DFT results

CH₃OH* dissociating to CH₃* + OH* on Ru(101̄5) carrying 1.8 preadsorbed ethylbenzene per square nanometre, 1.69 nm² cell, PhEt: ethylbenzene
functional: rev-vdW-DF2
remark: this method missed its lab check on clean surfaces' barriers; the clean surface was searched harder than the layer; only an estimate, as no saddle converged; the clean surface's cell may differ in width
difference in gas-referenced transition-state energy between the covered and clean surfaces (covered − clean): 0.71 eV

bond cleavage in TiI₄* giving TiI₃* + I* on Si-terminated C54-TiSi₂(111) after preadsorption of 17.6 H atoms nm⁻², 1.36 nm² cell
functional: r2SCAN+rVV10//rev-vdW-DF2
remark: the same calculation in rev-vdW-DF2 missed its lab check on clean surfaces' barriers; the layer has a lower arrangement that the search missed; the saddle has no imaginary mode on a rigid slab; the surface itself rearranges; the layer rearranges into a lower form than its reference; the search may have missed a lower arrangement of the layer; may include a further rebuilding of the surface; it binds differently on the clean surface; the clean surface's value is doubtful
difference in gas-referenced transition-state energy between the covered and clean surfaces (covered − clean): 1.54 eV

MoBr₄* → MoBr₃* + Br* on Si-terminated Mo₃Si(110) with 8.9 Si/nm² preadsorbed, 1.35 nm² cell
functional: optB88-vdW//rev-vdW-DF2
remark: the same calculation in rev-vdW-DF2 missed its lab check on clean surfaces' barriers; the saddle has no imaginary mode on a rigid slab; the clean surface was searched harder than the layer
difference in gas-referenced transition-state energy between the covered and clean surfaces (covered − clean): 0.89 eV

the reaction Ni(CH2CHCH2)(Cp)* → Ni(Cp)* + CH2CHCH2* on Al/Ni-terminated NiAl(110) precovered with 5.3 CH3 per nm², 0.94 nm² cell
functional: optB88-vdW//rev-vdW-DF2
remark: the same calculation in rev-vdW-DF2 missed its lab check on clean surfaces' barriers; DFT didn't follow the whole path; the clean surface's value is doubtful; it binds differently on the clean surface
difference in gas-referenced transition-state energy between the covered and clean surfaces (covered − clean): -0.36 eV

Cl loss from Si₂Cl₆* to give SiCl₂SiCl₃* and Cl* on the Si-terminated (101̄2) facet of NbSi₂ already carrying 13.7 F adatoms per nm², 1.53 nm² cell
functional: r2SCAN+rVV10//rev-vdW-DF2
remark: the same calculation in rev-vdW-DF2 missed its lab check on clean surfaces' barriers; the surface itself rearranges; may include a further rebuilding of the surface; it binds differently on the clean surface
difference in gas-referenced transition-state energy between the covered and clean surfaces (covered − clean): 1.80 eV

reaction Rh(acac)(cod)* → Rh(CH3C(O)CHC(CH2)O)(cod)* + H* on Rh(211) precovered with 5.6 Al per nm², 1.78 nm² cell, acac: acetylacetonate, cod: 1,5-cyclooctadiene
functional: RPBE//rev-vdW-DF2
remark: the clean surface was searched harder than the layer
difference in gas-referenced transition-state energy between the covered and clean surfaces (covered − clean): -0.26 eV

the reaction SiH3Cl* → SiH3* + Cl* on Ni/Si-terminated NiSi(111) precovered with 1.9 acac per nm², 1.54 nm² cell, acac: acetylacetonate
functional: RPBE//rev-vdW-DF2
remark: the clean surface was searched harder than the layer; getting through the layer probably has a higher barrier; the clean surface's cell may differ in width; it binds differently on the clean surface
difference in gas-referenced transition-state energy between the covered and clean surfaces (covered − clean): -0.10 eV

reaction Cu(hfac)(cod)* → Cu(hfac)* + cod* on Al-terminated θ-CuAl2(001) precovered with 3.8 C2H5 per nm², 1.83 nm² cell, cod: 1,5-cyclooctadiene, hfac: hexafluoroacetylacetonate
functional: RPBE//rev-vdW-DF2
remark: the surface itself rearranges; the layer rearranges into a higher form than its reference, and a lower one may exist; it binds differently on the clean surface; further bonds break past the saddle
difference in gas-referenced transition-state energy between the covered and clean surfaces (covered − clean): 1.90 eV

splitting of surface-bound SiHCl₃ into surface-bound SiHCl₂ and Cl on the Co/Si-terminated (100) face of CoSi already carrying 4.3 PF₃ adsorbates per square nanometer, 1.17 nm² cell
functional: rev-vdW-DF2
remark: this method missed its lab check on clean surfaces' barriers; the saddle has no imaginary mode on a rigid slab; an earlier saddle may be higher; it binds differently on the clean surface
difference in gas-referenced transition-state energy between the covered and clean surfaces (covered − clean): 1.77 eV

reaction AlI* → Al* + I* on Al/Co-terminated CoAl(110) precovered with 5.5 P per nm², 0.91 nm² cell
functional: RPBE//rev-vdW-DF2
remark: the clean surface's value is doubtful
difference in gas-referenced transition-state energy between the covered and clean surfaces (covered − clean): 0.80 eV

reaction (CH₃)₂NNH₂* → N(CH₃)₂* + NH₂* on Ir(111) precovered with 1.9 (EtCp) per nm², 1.61 nm² cell
functional: rev-vdW-DF2
remark: this method missed its lab check on clean surfaces' barriers; the clean surface's cell may differ in width
difference in gas-referenced transition-state energy between the covered and clean surfaces (covered − clean): 0.59 eV

reaction SiH₂I₂* → SiH₂I* + I* on Si-terminated CoSi₂(111) precovered with 0.7 iPr-dad per nm², 1.49 nm² cell, iPr-dad: 1,4-diisopropyl-1,4-diazabutadiene
functional: RPBE//rev-vdW-DF2
remark: DFT didn't follow the whole path; the clean surface's cell may differ in width
difference in gas-referenced transition-state energy between the covered and clean surfaces (covered − clean): 0.27 eV

cleavage of adsorbed NH₃ to adsorbed NH₂ plus adsorbed H on Mo(110) precovered to 1.1 PhMe per nm², 1.75 nm² cell
functional: rev-vdW-DF2
remark: this method missed its lab check on clean surfaces' barriers; the clean surface's cell may differ in width
difference in gas-referenced transition-state energy between the covered and clean surfaces (covered − clean): 0.09 eV

SiHCl₃* → SiHCl₂* + Cl* on Si-terminated TaSi₂(101̄2) with 11.8 Si/nm² preadsorbed, 1.53 nm² cell
functional: RPBE//rev-vdW-DF2
remark: the clean surface's value is doubtful
difference in gas-referenced transition-state energy between the covered and clean surfaces (covered − clean): 0.42 eV

the reaction SiCl4* → SiCl3* + Cl* on Ni-terminated δ-Ni2Si(100) (axes b < a < c) precovered with 15.3 Si per nm², 1.05 nm² cell
functional: RPBE//rev-vdW-DF2
remark: it binds differently on the clean surface; the clean surface's value is doubtful
difference in gas-referenced transition-state energy between the covered and clean surfaces (covered − clean): 0.59 eV

the reaction Al(CH3)3* → Al(CH3)2* + CH3* on Al/Sc-terminated Al3Sc(111) precovered with 2.5 acac per nm², 2.03 nm² cell, acac: acetylacetonate
functional: r2SCAN+rVV10//rev-vdW-DF2
remark: the same calculation in rev-vdW-DF2 missed its lab check on clean surfaces' barriers; the layer rearranges into a higher form than its reference, and a lower one may exist; it binds differently on the clean surface; the clean surface's cell may differ in width
difference in gas-referenced transition-state energy between the covered and clean surfaces (covered − clean): 0.68 eV